Calculated properties

compound, symmetry, system, method, remark, result
Sn3Ge8Si, Pmm2, "P substituting for Sn (next to 2 Si and 2 Sn), 1 in 12", BEEF-vdW, doubtful: it includes the strain energy of another functional's geometry, substitution energy 0.0 eV
Ta2NbB6, P-31m, "Zr substituting for Ta, 1 in 6", PBEsol, -, electronic DOS in a window of about ±0.4 eV centered on the Fermi energy 0.301 states/eV per atom
S3Sr2Zn, Pnma, "point defect As_S (site 2 of 3), 1 in every 24 substituted", HSE06, -, lattice parameter a 8.503 Å; unit-cell edge length b 4.099 Å; cell parameter along the c axis 16.44 Å; average nearest-neighbor distance at the doped site 2.458 Å; change in average atomic volume 0.683 %
LaPdZn, Pnma, "point defect Li_Zn, 1 in every 8 substituted", PBEsol, -, electronic DOS in a window of about ±0.4 eV centered on the Fermi energy 0.660 states/eV per atom
Ag2Br2ClCs, Ama2, -, r2SCAN, -, average distance d_avg from Cl to the 2 nearest atoms 2.532 Å
InPd2, C2/m, -, PBEsol, -, electronic DOS in a window of about ±0.4 eV centered on the Fermi energy 0.327 states/eV per atom
AuBiIn, P3m1, "(11-20)-oriented surface, 9.4 Å thick", r2SCAN, -, surface energy γ 0.5 J/m²
Hf5In3, Cmmm, "point defect Vac_Hf⁰ (site 3 of 3), in the hafnium-rich limit, using a cell of 32 atoms", N12, doubtful: it includes the strain energy of another functional's geometry, ΔE_f 2.2 eV
Hg3Mg2S4Se, Imm2, -, r2SCAN, -, mean atomic volume 21 Å^3/atom
CaCu4In, F-43m, "neutral Ca vacancy, 24-atom cell, from the pure elements", PET-OMat-S (machine-learned potential), -, ΔE_f 2.1 eV
Na4UO5, I4/m, "neutral Na interstitial, 40-atom cell", HSE06, -, computed widest band gap in the vicinity of the Fermi level 3.330 eV; computed occupied-unoccupied gap 0.000 eV; net spin magnetisation per cell 1 μ_B; largest local spin magnetic moment μ_spin 0.216 μ_B
Au4Ca2O7S, P1, near pair, SevenNet-0 (machine-learned potential), -, pairwise interaction energy ΔE_int (positive = repulsive) -0.330 eV
CsRb3Ca2H8, Amm2, -, r2SCAN, -, hole eff. mass (directional harmonic avg.) 1.450 m_e; energy relative to the composition-weighted average of Cs2CaH4 and Rb2CaH4 in their I4/mmm forms 3.028 meV per atom
HfN4Nb2Zr, P3m1, "(11-20)-oriented surface, 6.1 Å thick", HSEsol, doubtful: it includes the strain energy of another functional's geometry, surface energy γ 2.8 J/m²
As2BaNbNi, I-4m2, "point defect Bi_As, 1 in every 10 substituted", optPBE-vdW, doubtful: it includes the strain energy of another functional's geometry, substitution energy 1.6 eV
HIOSr, Pnma, -, PBEsol, -, ΔH_f -2.0 eV atom⁻¹
AlCu4Ge3Y2, P-4m2, "point defect In_Al, 1 in every 4 substituted", vdW-DF, -, electronic DOS in a window of about ±0.4 eV centered on the Fermi energy 0.329 states/eV per atom
Ga2In4Se3Te3, Cm, "nanosheet, 2-layer stack", r²SCAN+rVV10, doubtful, electron affinity χ 4.1 eV
Ti5Cu3, P4/mmm, "Nb substituting for Ti (site 2 of 3), 1 in 20", LDA, doubtful: it includes the strain energy of another functional's geometry, substitution energy 0.5 eV
CuIn5S4Se4, P-42m, "point defect Se_In⁰ (next to 4 Se), relative to the pure elements, supercell of 28 atoms", r²SCAN+D3(BJ)-ATM, doubtful: it includes the strain energy of another functional's geometry, ΔE_f 3.3 eV
rhombohedral molybdenum disulfide, -, -, HSE06+D3(BJ), -, computed widest band gap in the vicinity of the Fermi level 1.434 eV; computed occupied-unoccupied gap 1.434 eV
Al2GaN7Sc4, Cm, "point defect Vac_Sc⁰ (site 1 of 4), 28 atoms per supercell", PBEsol, doubtful, net spin magnetisation per cell 0.411 μ_B; largest local spin magnetic moment μ_spin 0.087 μ_B
Al2C2FeMo3, Cm, -, PET-OMat-S (machine-learned potential), -, mean atomic volume 13 Å^3/atom
BrClGeI2Rb2, Immm, -, r2SCAN, -, elastic Debye temperature θ_D 143.4 K
Ag2Au3Sn2, C2/m, -, TASK, -, computed VBM–CBM gap 0.0 eV
InScZr4, Cmmm, "(010)-oriented surface, 14.1 Å thick", LDA, -, work function Φ 3.5 eV
CaGeZn, P-62m, "(10-10)-oriented surface, 17.9 Å thick", r2SCAN, -, surface energy γ 1.1 J/m²
Ag4Au5, I4/mmm, "(100)-oriented surface, 17.3 Å thick", HSE12s, doubtful: it includes the strain energy of another functional's geometry, surface energy γ 1.0 J/m²
In2AlTeSe2, Cm, -, r²SCAN+D4, doubtful: it includes the strain energy of another functional's geometry, ΔH_f -0.6 eV atom⁻¹
La2MgY, P4mm, -, SevenNet-0 (machine-learned potential), -, bulk modulus 32 GPa
C4MoTi3, R-3m, "(11-20)-oriented surface, 7.6 Å thick", r²SCAN+rVV10, -, electronic DOS in a window of about ±0.2 eV centered on the Fermi energy 0.348 states/eV per atom
CdS2SeZn2, R3m, "(11-20)-oriented surface, 9.8 Å thick", PBEsol, -, E_vac − E_VBM 5.7 eV